Computed values

| crystal | system | functional | remark | initial-state Zn 1s core-level shift (CLS) from the mean Zn binding energy in the defect-free film [eV] | initial-state Zn 1s core-level shift (CLS) from the same atom's binding energy in the pristine structure [eV] |
|---|---|---|---|---|---|
| amorphous InGaZnO$_4$ (a-InGaZnO$_4$) | Zn atom (bonded to 5 O; 1.93 Å from the defect) at an O vacancy (charge +2; the missing O was bonded to 1 Ga and 2 Zn; nearest metals Zn at 1.9 Å, Ga at 2.1 Å, Zn at 2.6 Å, Zn at 2.8 Å and Zn at 3.3 Å) | DFT-r2SCAN | not checked against measurements; a learned potential made the glass; without the cell's charged background, about 0.2 eV higher per unit of positive charge; with the core hole its sign may differ | 0.14 | 0.28 |
| amorphous In-Ga-Zn-O (In:Ga:Zn = 1:3:2) | Zn atom (bonded to 4 O; 2.88 Å from the defect) at interstitial H (charge -1; as H on metal; nearest metals Ga at 1.6 Å, Ga at 2.5 Å, Zn at 2.8 Å, Zn at 2.9 Å and Zn at 3.4 Å) | DFT-r2SCAN | not checked against measurements; a learned potential made the glass; usually not the lowest form at this charge; includes a lasting rearrangement of the glass; without the cell's charged background, about 0.2 eV higher per unit of positive charge; with the core hole its sign may differ | -0.40 | -0.06 |
| amorphous In-Ga-Zn-O (In:Ga:Zn = 3:1:2) | Zn atom (bonded to 4 O; 3.64 Å from the defect) at interstitial H (charge -1; as H on metal; nearest metals In at 1.7 Å, Ga at 1.9 Å, Zn at 2.9 Å, Ga at 3.0 Å and Ga at 3.2 Å) | DFT-r2SCAN | not checked against measurements; a learned potential made the glass; usually not the lowest form at this charge; without the cell's charged background, about 0.2 eV higher per unit of positive charge; with the core hole its sign may differ | -0.26 | 0.06 |
| amorphous In-Ga-Zn-O (In:Ga:Zn = 4:2:3) | Zn atom (bonded to 4 O; 2.55 Å from the defect) at an O vacancy holding one H (charge -1; as H on metal; the missing O was bonded to 1 In, 1 Ga and 2 Zn; nearest metals In at 1.4 Å, In at 2.1 Å, In at 2.1 Å, Zn at 3.0 Å and Ga at 3.4 Å) | DFT-r2SCAN | not checked against measurements; a learned potential made the glass; metals trap two of the electrons, and in HSE06 such forms are almost never as stable as charge +1; without the cell's charged background, about 0.2 eV higher per unit of positive charge; with the core hole its sign may differ | 0.45 | 0.06 |
| amorphous In-Ga-Zn oxide (In:Ga:Zn = 1:1:4) | Zn atom (bonded to 4 O; 2.20 Å from the defect) at interstitial H (charge -1; as a hydroxyl; nearest metals Zn at 2.2 Å, Zn at 2.3 Å, In at 2.5 Å, Zn at 2.7 Å and Zn at 2.9 Å) | DFT-r2SCAN | not checked against measurements; a learned potential made the glass; metals trap two of the electrons, and in HSE06 such forms are almost never as stable as charge +1; includes a lasting rearrangement of the glass; without the cell's charged background, about 0.2 eV higher per unit of positive charge; with the core hole its sign may differ | 0.39 | 0.29 |
| amorphous In-Zn-O with In:Zn = 2:1 | Zn atom (bonded to 4 O; 3.70 Å from the defect) at interstitial H (charge -1; as a hydroxyl; nearest metals Zn at 2.2 Å, In at 2.6 Å, Zn at 2.9 Å, In at 3.1 Å and In at 3.1 Å) | DFT-r2SCAN | not checked against measurements; a learned potential made the glass; the structure isn't a minimum in HSE06; it may ionize in a larger cell; metals trap two of the electrons, and in HSE06 such forms are almost never as stable as charge +1; includes a lasting rearrangement of the glass; without the cell's charged background, about 0.2 eV higher per unit of positive charge; with the core hole its sign may differ | -0.24 | -0.22 |
| amorphous In-Ga-Zn-O (In:Ga:Zn = 1:3:6) | Zn atom (bonded to 4 O; 2.46 Å from the defect) at interstitial H (charge +1; as a hydroxyl; nearest metals Zn at 2.4 Å, Zn at 2.5 Å, Zn at 2.7 Å, Ga at 2.9 Å and In at 2.9 Å) | DFT-r2SCAN | not checked against measurements; a learned potential made the glass; without the cell's charged background, about 0.2 eV higher per unit of positive charge; with the core hole its sign may differ | 0.05 | 0.42 |
| amorphous In-Ga-Zn-O (In:Ga:Zn = 5:1:6) | Zn atom (bonded to 4 O; to 5 O without the defect; 2.36 Å from the defect) at an O vacancy holding one H (charge +1; as H on metal; the missing O was bonded to 1 In and 3 Zn; nearest metals Zn at 1.8 Å, In at 2.1 Å, Zn at 2.4 Å, Zn at 2.4 Å and In at 3.6 Å) | DFT-r2SCAN | not checked against measurements; a learned potential made the glass; without the cell's charged background, about 0.2 eV higher per unit of positive charge; with the core hole its sign may differ | 0.25 | 0.55 |
| amorphous In-Ga-Zn-O (In:Ga:Zn = 1:1:2) | Zn atom (bonded to 4 O; 3.23 Å from the defect) at an O vacancy holding one H (charge +1; as H on metal; the missing O was bonded to 1 In, 1 Ga and 1 Zn; nearest metals Ga at 1.6 Å, In at 2.1 Å, Zn at 2.4 Å, Zn at 3.2 Å and Zn at 3.3 Å) | DFT-r2SCAN | not checked against measurements; a learned potential made the glass; without the cell's charged background, about 0.2 eV higher per unit of positive charge; with the core hole its sign may differ | 0.39 | 0.16 |
| amorphous In-Ga-Zn oxide (In:Ga:Zn = 2:1:2) | Zn atom (neighbours O at 1.93, 1.97 and 2.01 Å; H at 1.62 Å; nearest metal Zn at 3.00 Å; 1.62 Å from the defect) at interstitial H (charge -1; as H on metal; nearest metals Zn at 1.6 Å, In at 2.1 Å, Zn at 2.5 Å, Ga at 2.5 Å and Zn at 3.2 Å) | DFT-r2SCAN | not checked against measurements; a learned potential made the glass; usually not the lowest form at this charge; includes a lasting rearrangement of the glass; without the cell's charged background, about 0.2 eV higher per unit of positive charge; with the core hole its sign may differ | 0.19 | 0.25 |
| amorphous In-Ga-Zn-O (In:Ga:Zn = 2:1:1) | Zn atom (bonded to 5 O; to 4 O without the defect; 3.73 Å from the defect) at interstitial H (charge -1; as a hydroxyl; nearest metals Ga at 2.5 Å, Ga at 2.6 Å, In at 2.7 Å, In at 2.7 Å and In at 2.8 Å) | DFT-r2SCAN | not checked against measurements; a learned potential made the glass; metals trap two of the electrons, and in HSE06 such forms are almost never as stable as charge +1; includes a lasting rearrangement of the glass; without the cell's charged background, about 0.2 eV higher per unit of positive charge; with the core hole its sign may differ | 0.03 | -0.13 |
| amorphous In-Zn oxide (In:Zn = 1:5) | Zn atom (bonded to 4 O; 3.73 Å from the defect) at interstitial H (charge +1; as a hydroxyl; nearest metals Zn at 2.4 Å, Zn at 2.5 Å, Zn at 2.5 Å, Zn at 2.6 Å and Zn at 2.7 Å) | DFT-r2SCAN | not checked against measurements; a learned potential made the glass; includes a lasting rearrangement of the glass; without the cell's charged background, about 0.2 eV higher per unit of positive charge; with the core hole its sign may differ | -0.09 | 0.16 |
| amorphous In-Ga-Zn-O (In:Ga:Zn = 10:1:1) | Zn atom (bonded to 4 O; 3.44 Å from the defect) at interstitial H (charge -1; as a hydroxyl; nearest metals In at 2.5 Å, In at 2.6 Å, In at 2.8 Å, In at 2.8 Å and Zn at 3.4 Å) | DFT-r2SCAN | not checked against measurements; a learned potential made the glass; it may ionize in a larger cell; metals trap two of the electrons, and in HSE06 such forms are almost never as stable as charge +1; without the cell's charged background, about 0.2 eV higher per unit of positive charge; with the core hole its sign may differ | 0.31 | 0.03 |
| amorphous Ga-Zn-O with Ga:Zn = 1:1 | Zn atom (bonded to 4 O; 2.74 Å from the defect) at an O vacancy (charge 0; the missing O was bonded to 1 Ga and 3 Zn; nearest metals Ga at 1.6 Å, Zn at 1.8 Å, Zn at 2.5 Å, Zn at 2.7 Å and Ga at 3.6 Å) | DFT-r2SCAN | not checked against measurements; a learned potential made the glass; with the core hole its sign may differ | 0.24 | 0.16 |
| amorphous Ga-Zn-O with Ga:Zn = 1:5 | Zn atom (bonded to 4 O; 3.73 Å from the defect) at an O vacancy (charge 0; the missing O was bonded to 2 Ga and 1 Zn; nearest metals Ga at 1.4 Å, Ga at 1.6 Å, Zn at 1.7 Å, Zn at 3.3 Å and Zn at 3.4 Å) | DFT-r2SCAN | not checked against measurements; a learned potential made the glass; with the core hole its sign may differ | -0.25 | 0.01 |
| amorphous In-Ga-Zn oxide (In:Ga:Zn = 5:1:3) | Zn atom (bonded to 4 O; 3.64 Å from the defect) at an O vacancy holding one H (charge -1; as H on metal; the missing O was bonded to 3 In and 1 Zn; nearest metals In at 1.9 Å, Zn at 2.3 Å, In at 2.3 Å, In at 2.5 Å and In at 3.7 Å) | DFT-r2SCAN | not checked against measurements; a learned potential made the glass; it may ionize in a larger cell; metals trap two of the electrons, and in HSE06 such forms are almost never as stable as charge +1; without the cell's charged background, about 0.2 eV higher per unit of positive charge; with the core hole its sign may differ | -0.06 | -0.07 |
| amorphous In-Zn-O with In:Zn = 1:2 | Zn atom (bonded to 4 O; 3.94 Å from the defect) at interstitial H (charge -1; as H on metal; nearest metals Zn at 1.6 Å, In at 1.9 Å, Zn at 2.7 Å, Zn at 2.8 Å and Zn at 2.8 Å) | DFT-r2SCAN | not checked against measurements; a learned potential made the glass; the structure isn't a minimum in HSE06; usually not the lowest form at this charge; without the cell's charged background, about 0.2 eV higher per unit of positive charge; with the core hole its sign may differ | -0.22 | -0.20 |
| amorphous In-Zn-O with In:Zn = 1:1 | Zn atom (bonded to 4 O; 3.07 Å from the defect) at interstitial H (charge -1; as H on metal; nearest metals Zn at 1.7 Å, In at 1.8 Å, In at 3.1 Å, Zn at 3.1 Å and In at 3.3 Å) | DFT-r2SCAN | not checked against measurements; a learned potential made the glass; usually not the lowest form at this charge; includes a lasting rearrangement of the glass; without the cell's charged background, about 0.2 eV higher per unit of positive charge; with the core hole its sign may differ | -0.12 | 0.04 |